Calculated properties

AlAs (F-43m), substitutional As on the Al site at the As-core 90° Shockley partial, Burgers vector 1/6⟨112⟩, line along ⟨110⟩, glide plane (111), core structure: glide set, with the double-period reconstruction, one defect per 16.1 Å of line
functional: DFT (r2SCAN)
nearest-neighbour distance of As in the bulk, charge state +1: 2.55 Å
Löwdin partial charge of As in the bulk for the +1 charge state: 0.25 e
Hirshfeld moment on the As atom in the bulk crystal (q = +1): 0.07 μB